* MgIr4NiGa2 in P4/mmm, neutral Ga vacancy (site 2 of 2), 32-atom cell: PBEsol+DMFT largest local d moment surviving at long times in the paramagnet 0.345 Bohr magnetons, largest instantaneous d-shell magnetic moment 1.102 Bohr magnetons
* WVS2Se2 in P3m1, No. 156, neutral vanadium-on-W antisite defect (next to 3 S and 3 Se), 36-atom cell: PBEsol+DMFT largest local d moment surviving at long times in the paramagnet 0.530 Bohr magnetons, largest instantaneous d-shell magnetic moment 1.843 Bohr magnetons
* NbFeIrAl in F-43m, No. 216, neutral Nb vacancy, 32-atom cell: PBEsol+DMFT largest local d moment surviving at long times in the paramagnet 0.756 Bohr magnetons, largest instantaneous d-shell magnetic moment 1.827 Bohr magnetons
* Mn8Si in I4/mmm, No. 139, neutral Mn vacancy (next to 11 Mn and 1 Si), 27-atom cell: PBEsol+DMFT largest local d moment surviving at long times in the paramagnet 1.374 Bohr magnetons, largest instantaneous d-shell magnetic moment 2.380 Bohr magnetons
* Y2Fe3Al in P63/mmc, (10-10) surface, 4.5 Å film: PBEsol+DMFT largest local d moment surviving at long times in the paramagnet 2.406 Bohr magnetons, largest instantaneous d-shell magnetic moment 2.631 Bohr magnetons
* MnAu6Ag2(100) surface in C2/m, No. 12, 8.6 Å film: PBEsol+DMFT largest local d moment surviving at long times in the paramagnet 4.018 Bohr magnetons, largest instantaneous d-shell magnetic moment 4.089 Bohr magnetons
* Mg3RuO6 in R-3, No. 148, substitutional Mn impurity at the Ru site (site 2 of 2), 1 in 4: PBEsol+DMFT largest local d moment surviving at long times in the paramagnet 2.899 Bohr magnetons, largest instantaneous d-shell magnetic moment 3.152 Bohr magnetons
* TiCr2 in Fd-3m, No. 227: PBEsol+DMFT largest local d moment surviving at long times in the paramagnet 0.142 Bohr magnetons, largest instantaneous d-shell magnetic moment 1.992 Bohr magnetons